Computed values

Q: What does r2SCAN+rVV10 give for the (10-17) GeAs2Se4 surface in No. 166 (outermost layer Se, subsurface GeAs2Se2, from the bulk band edges)?
A: The ionization energy is 4.8 eV.

Task: estimate the r²SCAN result for a random solid solution of Cr0.75Hf0.25N in No. 225.
Answer: mean sizes of spin moments in atomic spheres (Cr) 2.41 μB

Q: What does r2SCAN with HSE06 band edges give for interstitial H in SrS2 in I4/mcm?
A: The unpaired electrons (charge +1) is 0.00, the unpaired electrons (charge 0) is 1 and the unpaired electrons (charge -1) is 0.00.

Task: estimate the HSE result for a W-on-In substitution next to a vacant In site in InGaZnO4 in No. 10 (chemically ordered alloy).
Answer: binding energy (positive if they attract) (W_In(+2) + v_In(-3) → W_In–v_In(-1)) 2.85 eV